Simulation summary

[HSE06 hybrid DFT] 4H-silicon carbide, C–B defect pair (Cᵢ–B_Si), lowest-energy structure taken separately for each charge (remark: not checked against measurements): ΔE^f (q = 0, hydrostatic, ΔV/V0 = -1.5%) = 59 meV, ΔE^f (q = 0, hydrostatic, ΔV/V0 = +1.5%) = -59 meV, formation enthalpy change of the defect in charge state 0 with -2% equibiaxial strain in the (001) plane = 119 meV, formation enthalpy change of the defect in charge state 0 with +2% equibiaxial strain in the (001) plane = -203 meV, ΔE_form (-1% strain, uniaxial stress ∥ [100], q = 0, most stable orientation) = -97 meV, ΔE_form (+1% strain, uniaxial stress ∥ [100], q = 0, most stable orientation) = -103 meV
[HSE06 hybrid DFT] indium phosphide, C–C defect pair (C_P–C_P), lowest-energy structure taken separately for each charge: E_f(strained) − E_f(unstrained) for q = +2 at EF = E_VBM, hydrostatic ΔV/V0 = -1.5% = -33 meV, E_f(strained) − E_f(unstrained) for q = +2 at EF = E_VBM, hydrostatic ΔV/V0 = +1.5% = 15 meV, formation energy relative to the unstrained crystal at -2% biaxial strain in the (001) plane, most stable orientation, defect charge +2, Fermi energy at the valence band edge = 44 meV, formation energy relative to the unstrained crystal at +2% biaxial strain in the (001) plane, most stable orientation, defect charge +2, Fermi energy at the valence band edge = 217 meV, E_form(ε = -1%) − E_form(ε = 0), uniaxial σ ∥ [110], q = +2, EF = EV, lowest-energy orientation = 75 meV, E_form(ε = +1%) − E_form(ε = 0), uniaxial σ ∥ [110], q = +2, EF = EV, lowest-energy orientation = 49 meV